First-principles data

Calculations on O2 adsorbed on Ru(0001) precovered with 1.9 chd per nm² (1.59 nm² cell, chd: 1,3-cyclohexadiene) with rev-vdW-DF2 (remark: this method missed its lab check on clean surfaces; an adsorbed state may be short-lived; only a state on top of the layer, and a chemisorbed one may have been missed) yield an adsorption energy, with more negative values meaning stronger binding of -0.32 eV. Calculations on the Bi_Zn defect in B4 zinc oxide (charge +1) with r2SCAN meta-GGA yield a Bi–O distance to the 3 nearest O neighbors of 2.21 angstrom, a force constant k of the Bi–O stretch (3 nearest O atoms) of 9.3 eV/Å², a Bi–O distance (4th nearest O atom) of 2.24 angstrom and a spring constant along the line from bismuth to the 4th closest oxygen atom of 7.9 eV/Å². With r2SCAN+rVV10, we obtain for the reaction H* → H(g) (desorption of a radical) at a surface Ga atom on otherwise clean GaAs(001)-c(4×4)α (a neighbouring As bears nothing, the dimer is the middle one of its block, 1.28 nm² cell) a length of the Ga-H bond before it breaks of 1.55 Å. Calculations on the reaction HfCl4 → HfCl3* + Cl* at a full inhibitor layer of ethanol (bound by EtOH → C2H5O* + H*; 5.1 per nm²), less one molecule per cell, on bare C54 TiSi2(001) surface (1.57 nm² cell, gas at 10 Pa) with transition-state theory on rev-vdW-DF2//r2SCAN+rVV10 (remark: not checked against measurements; from a constrained structure, not a true saddle; the inhibitors move aside, over an unknown barrier; the product can fall back, so it assumes a further step that takes 1 s; the slab has a lower form; with estimated vibrations) yield a base-10 logarithm of the per-site net rate in s⁻¹ at 150 °C, assuming no competing reactions of -3.3, a base-10 logarithm of the per-site net rate in s⁻¹ at 250 °C, assuming no competing reactions of -5.3 and a base-10 logarithm of the per-site net rate in s⁻¹ at 350 °C, assuming no competing reactions of -6.6. With r2SCAN meta-GGA, we obtain for an In atom (bonded to 5 O; 3.17 Å from the defect) at interstitial H (charge +1; as a hydroxyl; nearest metals Ga at 2.3 Å, Zn at 2.5 Å, In at 2.7 Å, Ga at 2.7 Å and Zn at 2.8 Å) in amorphous In-Ga-Zn-O (In:Ga:Zn = 2:1:1) (remark: such values missed their lab check, which had only other elements; a learned potential made the glass) a ¹¹⁵In quadrupole coupling C_Q (eQV_zz/h) of 155 MHz and an electric field gradient asymmetry parameter of 0.63. With rev-vdW-DF2, we obtain for the reaction SiCl2OH* → SiCl2* + OH* on Mo/Si-terminated tetragonal MoSi2(110) (remark: not checked against measurements) a surface reaction energy ΔE, each adsorbate in its own cell of 0.55 eV. With B2GP-PLYP-D3(BJ)//ωB97X-D3(BJ), we obtain for the gas-phase ion-pair formation e⁻ + SiH2(NEt2) → SiH2⁻ + NEt2⁺ (rearranged) + e⁻ (remark: not checked against measurements) a thermochemical onset at 0 K of 7.05 eV. With harmonic transition-state theory on rev-vdW-DF2, we obtain for decomposition of adsorbed CHCC to adsorbed CHC and adsorbed atomic carbon on Al/Sc-terminated Al3Sc(111) (remark: this method missed its lab check on barriers; a much lower path may exist) a log₁₀ of the forward rate constant kf (s⁻¹) at 200 °C of 0.3, a log₁₀ of the forward rate constant kf (s⁻¹) at 300 °C of 2.5 and a log₁₀ of the forward rate constant kf (s⁻¹) at 400 °C of 4.1. With PBE0-D3(BJ)//ωB97X-D3(BJ), we obtain for the gas-phase dissociative electron attachment e⁻ + Hf(NH2)3(NMe2) → Hf(NH2)2(NMe2)⁻ + NH2 (remark: not checked against measurements) a thermochemical onset at 0 K of 4.25 eV. With r2SCAN+rVV10, we obtain for the Ce_Hf defect at the head-to-tail 90° (011) domain wall in Pca21 HfO2 (a twin that exchanges b and c, by the operation (a,c,b), charge 0, defect at (0, 0, 0) of the non-polar parent's cell, one defect per 74 Å² of wall) (remark: not checked against measurements) an absolute energy difference between the two domains of 0.001 eV. With rev-vdW-DF2//r2SCAN+rVV10, we obtain for the reaction Sc(OCH3)* + F* + Si(CH3)3(OCH3)(g) → Sc(OCH3)2* + SiF(CH3)3(g) at a top Sc atom (originally bonded to 5 F) on ScF3(100) slab at its fivefold-coordinated site (1.62 nm² cell) (remark: not checked against measurements) a ligand uptake energy (negative = exothermic) of 0.04 eV. With ωB97M-V//PBE0-D3(BJ), we obtain for gaseous CI2 an E(S = 1) − E(S = 0) of 34.6 kJ/mol. Calculations on gaseous Ru(C2H4)(CO)2⁺ (doublet, cation of: dicarbonyl(ethylene)ruthenium) with ωB97X-D3(BJ) yield a zero-point energy of 1.934 eV. Calculations on the Se_Si–Sb_Si center in c-silicon (net spin 0 μB at charge +1 and 1 μB at charge 0) with HISS (remark: it has rearranged away from the named sites; this method missed its lab check) yield an ε(1+/0) − Ev of 1.32 eV and a donor ionization energy (1+/0) of 0.10 eV. Calculations on the gas-phase reaction B(SiCl3)Cl2 → BCl2 + SiCl3 with a collision-limit estimate on r2SCAN-D4//PBE0-D3(BJ) (remark: not checked against measurements) yield a log10(k∞,max/s⁻¹) at 200 °C of -17.9, a log10(k∞,max/s⁻¹) at 300 °C of -11.5 and a log10(k∞,max/s⁻¹) at 400 °C of -7.0. Calculations on gaseous PbBr (name: lead monobromide) with ωB97X-D3(BJ) yield a Pb–Br separation of 2.577 angstrom. With HISS, we obtain for nitrogen on oxygen's site with extra hydrogen near the interface of amorphous SiO2 on amorphous InGaZnO4, model 2 (1.8 Å into the amorphous SiO2 from interface 1) (remark: one site in one model; the passivant doesn't stay bonded at the defect; not checked against measurements) a detachment energy of hydrogen as a free atom, with the charge state staying at +2 of 4.42 eV, a detachment energy of hydrogen as a free atom, with the charge state staying at +1 of 4.39 eV and a binding energy with respect to atomic H (positive = exothermic binding) at EF = EV of amorphous InGaZnO4 of 5.49 eV. Calculations on an In atom (neighbours O at 2.12, 2.13, 2.16, 2.18 and 2.23 Å; nearest metal Zn at 2.90 Å; 4.95 Å from the defect) at an O vacancy (charge +1; the missing O was bonded to 1 In, 1 Ga and 1 Zn; nearest metals Ga at 1.9 Å, In at 2.1 Å, Zn at 2.2 Å, Ga at 3.6 Å and Ga at 3.7 Å) in a-InGaZnO4 (cooling rate 3 K/ps) with LAK on r2SCAN geometries (remark: a learned potential made the glass; this form is never the stable one in HSE06) yield a local s spin magnetization inside the PAW sphere of 0.004 electrons, a p-electron spin moment of the atom within its PAW sphere of 0.002 electrons and a d contribution to the atomic spin moment inside the PAW sphere of 0.000 electrons. Calculations on the Li_Ga–Cl_O center in beta-gallium oxide (in its lowest form at each charge) with HSE06 hybrid DFT (remark: the supercell may bias an open shell's anisotropy; not checked against measurements) yield a dΔE_f/dε for (001) in-plane biaxial strain (positive in tension), q = +1, εF = 0 at the VBM of -224 meV/% and a rate of change of formation energy with axial tensile strain, stress applied along [100] only, charge +1, electron chemical potential at the valence band maximum of -85 meV/%. With LAK on r2SCAN geometries, we obtain for an In atom (bonded to 5 O; 3.40 Å from the defect) at interstitial H (charge -1; as H on metal; nearest metals In at 1.7 Å, Ga at 2.9 Å, In at 3.0 Å, In at 3.4 Å and In at 3.4 Å) in amorphous In-Ga-Zn-O (In:Ga:Zn = 3:1:2) (remark: such values missed their lab check, which had only other elements; a learned potential made the glass; usually not the lowest form at this charge) a ¹¹⁵In quadrupole coupling C_Q (eQV_zz/h) of -205 MHz. With one-shot HSE06 on r2SCAN+rVV10 orbitals and geometries, we obtain for a free-standing (-101) film of 8 cation layers cut from monoclinic (P21/c) HfO2 (with 1 HF taken up on each face per 35 Å² cell) (remark: not checked against measurements; sensitive to the arrangement of H; the k-mesh can miss a band edge) a mean ionization potential (IP) of the top and bottom surfaces of 8.43 eV, an electron affinity referenced to the mean vacuum level of the two surfaces of 2.52 eV and a calculated band gap (counting any surface states) of 5.90 eV. Calculations on SiO2 (silica) in P3121, trigonal (α-quartz structure, in hydrostatic tension) with r2SCAN meta-GGA yield a strain energy at 0.8% mean linear strain of 0.8 meV atom⁻¹, a strain energy at 2% mean linear strain of 4.9 meV atom⁻¹, a strain energy at 3% mean linear strain of 10.7 meV atom⁻¹, a strain energy at 3.5% mean linear strain of 14.2 meV atom⁻¹ and a strain energy at 3.8% mean linear strain of 16.5 meV atom⁻¹. Calculations on the homogeneous gas reaction in which NbI5 and AlH(CH3)2 swap ligands to yield NbHI4 and Al(CH3)2I with PW6B95-D3(BJ)//ωB97X-D3(BJ) (remark: not checked against measurements) yield an enthalpy of reaction at 298 K of -68.0 kJ/mol. Calculations on GaN with dual cation substitution by Mg (4.17%) and Nb (2.08%) in the layered-hexagonal (h-BN-type) phase, layers held planar (stress-free, one quasi-random Ga45Mg2NbN48 cell) with DFT-LDA (remark: not checked against measurements) yield an energy relative to the wurtzite-type (B4) structure of 425.3 meV per formula unit.